Computed values

At the revPBE level, NiPd in #164 (under biaxial strain of -1% in the (0001) plane) shows an electronic density of states near the Fermi level (within about 0.2 eV) of 1.884 states/eV per atom, an average electron speed at the Fermi level of 2.193 10⁵ m/s, a DOS spin polarization near EF of -73.30 % and a maximum site-projected spin moment of 0.840 Bohr magnetons.

According to WC, Ag2Mg in #63 (remark: doubtful: it relaxed to a cell whose proportions differ from the given one's by over 8%) has a V/N of 17 Å3/atom.